Computed values

Calculations on wurtzite AlN with In on 16.7% of the cation sites ((0001) film at -3% biaxial strain, one quasi-random Al40In8N48 cell, single domain) with DFT (LDA) (remark: the same calculation in r2SCAN+rVV10 missed its lab check) yield an effective piezoelectric coefficient d33,f of a clamped film along the film normal of 2.27 pm/V. With DFT-PBEsol, we obtain for wurtzite AlN alloyed with La at 8.33% of the cation sites ((0001) film at -1% biaxial strain, one quasi-random Al44La4N48 cell, single domain) (remark: the same calculation in r2SCAN+rVV10 missed its lab check) an effective piezoelectric coefficient d33,f of a clamped film along the film normal of 4.29 pm/V. Calculations on polar orthorhombic (Pca21) HfO2 with Ca on 3.12% of the cation sites and compensating vacancies on 1.56% of the O sites ((111) film at +3% biaxial strain, one quasi-random Hf31CaO63 cell, single domain, axis 1 the long one and 3 along the polarization as counted from fluorite) with DFT (LDA) (remark: not checked against measurements; functionals disagree widely) yield an effective piezoelectric coefficient d33,f of a clamped film along the film normal of 3.71 pm/V. Calculations on the polar Pca2₁ phase of ZrO2 with 3.12 cat.% Mg and compensating vacancies on 1.56% of O sites ((001) film at +3% biaxial strain, one quasi-random Zr31MgO63 cell, single domain, axis 1 the long one and 3 along the polarization as counted from fluorite) with DFT-PBEsol (remark: not checked against measurements) yield an effective piezoelectric coefficient d33,f of a clamped film along the film normal of -7.87 pm/V. Calculations on the polar o-phase of ZrO2 (Pca2₁) ((111) film at +3% biaxial strain, single domain, axis 1 the long one and 3 along the polarization as counted from fluorite) with DFT-r2SCAN (remark: not checked against measurements) yield an effective piezoelectric coefficient d33,f of a clamped film along the film normal of 1.52 pm/V. Calculations on wurtzite AlN with Ca on 8.33% of the cation sites and Zr on 8.33% of the cation sites ((0001) film at +2% biaxial strain, one quasi-random Al40Ca4Zr4N48 cell, single domain) with DFT (LDA) (remark: the same calculation in r2SCAN+rVV10 missed its lab check) yield an effective piezoelectric coefficient d33,f of a clamped film along the film normal of 11.11 pm/V. Calculations on wurtzite AlN with In on 8.33% of the cation sites ((0001) film at +2% biaxial strain, one quasi-random Al44In4N48 cell, single domain) with DFT-r2SCAN (remark: the same calculation in r2SCAN+rVV10 missed its lab check) yield an effective piezoelectric coefficient d33,f of a clamped film along the film normal of 5.58 pm/V. Calculations on the polar Pca2₁ phase of Hf0.5Zr0.5O2 with 6.25 cat.% Sc and compensating vacancies on 1.56% of O sites ((001) film at +1% biaxial strain, one quasi-random Hf15Zr15Sc2O63 cell, single domain, axis 1 the long one and 3 along the polarization as counted from fluorite) with DFT-PBEsol (remark: not checked against measurements) yield an effective piezoelectric coefficient d33,f of a clamped film along the film normal of -4.34 pm/V.